First-principles data

Formula & Symmetry & Theory & Result \\
\hline
cesium yttrium zinc selenide (CsYZnSe₃) & Cmcm, #63 & r²SCAN+rVV10 & band centre from the valence band top (filled shells, Se 4p) -1.75 eV \\
barium tin phosphide (Ba₃Sn₂P₄) & C2/c, #15 & r²SCAN+rVV10 & band centre from the valence band top (filled shells, P 3p) -1.87 eV \\
Cs3NaNp2S6 & C2/m & r²SCAN+rVV10 & band centre from the valence band top (filled shells, S 3p) -1.77 eV \\
sodium copper neptunium selenide (Na₂Cu₂NpSe₄) & C2/m, #12 & r2SCAN meta-GGA & band centre from the valence band top (filled shells, Se 4p) -3.10 eV \\
Ag₃Ge₅P₆ & I-43m, #217 & r2SCAN meta-GGA & band centre from the valence band top (filled shells, P 3p) -3.89 eV \\
lanthanum silver tin telluride (LaAgSn₂Te₄) & P2/m, #10 & r²SCAN+rVV10 & band centre from the valence band top (filled shells, Sn 5s) -6.20 eV; electrons per atom (filled shells, Sn 5p) 1.9; electrons per atom (filled shells, Te 5s) 1.7; band centre from the valence band top (filled shells, Te 5s) -11.36 eV; electrons per atom (filled shells, Te 5p) 4.5; band centre from the valence band top (filled shells, Te 5p) -2.80 eV \\
Cs2SnGeBr6 & Fm-3m & r²SCAN+rVV10 & band centre from the valence band top (filled shells, Ge 4s) -7.85 eV; electrons per atom (filled shells, Ge 4p) 1.7; electrons per atom (filled shells, Br 4p) 5.5; band centre from the valence band top (filled shells, Br 4p) -3.79 eV \\
sodium barium indium telluride (NaBaInTe₃) & P2₁/m, #11 & r²SCAN+rVV10 & band centre from the valence band top (filled shells, Te 5s) -10.10 eV; electrons per atom (filled shells, Te 5p) 4.9; band centre from the valence band top (filled shells, Te 5p) -1.48 eV \\